DFT results

formula, space group, system, theory, result
InNi3Mg2, P63/mmc, -, HSE06, calculated VBM–CBM gap 0.00 eV
AuBa2Sb, -, "film, in (110) orientation,, around 12 Å in thickness, indices relative to the ordered structure's axes", MS0, IP 2.98 eV
AlIrMo4Nb2, Pm, "neutral iridium on the niobium site (site 1 of 2), 32-atom supercell, referenced to the pure elements", r²SCAN, energy of formation -0.21 eV
PtFeRuV, Pmmm, "gold atom occupying a platinum lattice site, 1 out of 8", MACE-MPA-0 (machine-learned potential), energy of substitution 1.27 eV